Simulation summary

Q: What does PBEsol with a finer k-mesh on r2SCAN+rVV10 geometries give for the W/o-Hf0.5Zr0.5O2/W stack in short circuit ((001)-oriented Pca2_1 film, (110)-oriented metal) (8 cation planes thick, ordered alloy, bcc W strained to fit the film, abrupt single-domain model, polarization counted from cubic fluorite, with Mo in place of all the outermost cations and 1 O added for each outermost cation at its top interface, polarized away from the top interface) (remark: the same calculation in HSE06 missed its lab check; sensitive to spin)?
A: The n-type SBH (polarization away from the interface) is 1.90 eV, the electron injection barrier at the electrode to which the polarization points is 1.75 eV, the Schottky barrier for holes ΦBp (P away from the contact) is 2.17 eV and the hole Schottky barrier height with polarization pointing toward the interface is 2.32 eV.

Q: What does PBEsol with a finer k-mesh on r2SCAN+rVV10 geometries give for a shorted capacitor of polar (Pca21) Hf0.5Zr0.5O2 (001) between Ti-ended TiN(111) electrodes (8 cation planes thick, ordered alloy, rock-salt TiN strained to fit the film, abrupt single-domain model, polarization counted from cubic fluorite, with Hf in place of all the outermost cations at its top interface, polarized toward the top interface) (remark: the same calculation in HSE06 missed its lab check)?
A: The n-type SBH (polarization away from the interface) is 0.75 eV, the electron injection barrier at the electrode to which the polarization points is 0.85 eV, the Schottky barrier for holes ΦBp (P away from the contact) is 3.32 eV and the hole Schottky barrier height with polarization pointing toward the interface is 3.21 eV.

Q: What does TASK on r2SCAN+rVV10 geometries give for FE Hf0.5Zr0.5O2(001) (Pca2_1) between Si-terminated CoSi2(001) plates with no voltage across them (8 cation planes thick, ordered alloy, fluorite-type CoSi2 strained to fit the film, abrupt single-domain model, polarization counted from cubic fluorite, with 1/2 O removed and 1/2 F added for each outermost cation at its top interface, polarized away from the top interface) (remark: the same calculation in HSE06 missed its lab check; the electrode is strained by up to 5.1%)?
A: The n-type SBH (polarization away from the interface) is 1.51 eV, the electron injection barrier at the electrode to which the polarization points is 1.88 eV, the Schottky barrier for holes ΦBp (P away from the contact) is 3.82 eV and the hole Schottky barrier height with polarization pointing toward the interface is 3.45 eV.

Q: What does r2SCAN+rVV10 give for the Mo/o-ZrO2/Mo stack in short circuit ((001)-oriented Pca2_1 film, (110)-oriented metal) (8 cation planes thick, bcc Mo strained to fit the film, abrupt single-domain model, polarization counted from cubic fluorite, with 1/2 O added and 1/2 H added for each outermost cation at its top interface, polarized away from the top interface) (remark: the same calculation in HSE06 missed its lab check)?
A: The n-type SBH (polarization away from the interface) is 1.25 eV, the electron injection barrier at the electrode to which the polarization points is 1.38 eV, the Schottky barrier for holes ΦBp (P away from the contact) is 3.15 eV and the hole Schottky barrier height with polarization pointing toward the interface is 3.02 eV.

Q: What does r2SCAN+rVV10 give for wurtzite Zn0.67Mg0.33O(0001) sandwiched between short-circuited Zr-terminated ZrB2(0001) electrodes (t = 8 cation planes, ordered alloy with the scarcer cation in zigzag chains, ZrB2 (AlB2 structure) with in-plane lattice set to the film's, uniformly polarized) (remark: the same calculation in HSE06 missed its lab check; an interface reacted; sensitive to the k-mesh; carriers spilled into the film in r2SCAN+rVV10, so barriers and fields reflect a pinned band edge, not the interface)?
A: The n-type SBH (polarization away from the interface) is -0.84 eV, the electron injection barrier at the electrode to which the polarization points is 0.14 eV, the Schottky barrier for holes ΦBp (P away from the contact) is 2.96 eV and the hole Schottky barrier height with polarization pointing toward the interface is 1.98 eV.